{"compound": "α-cristobalite SiO2(101) with 4.9 single silanols per nm²", "system": "gain peak (mostly the symmetric C-H stretch of CH2 bonded to C and Zn) in the infrared difference spectrum (after less before, reacting groups only, field normal to the surface, 20 cm-1 line width) of the step Hf-O-H* + ZnEt2 → Hf-O-ZnEt* + C2H6 (earlier: HfCl4 binds at O-H and loses Cl as HCl, then H2O replaces the grafted group's Cl with OH, releasing HCl (three times)), 1.6 nm² cell", "method": "r²SCAN+rVV10", "remark": "not checked against measurements; the product may have lower forms", "per-cell gain in infrared absorption intensity, given as that of one equally tall line [km/mol]": 8.4}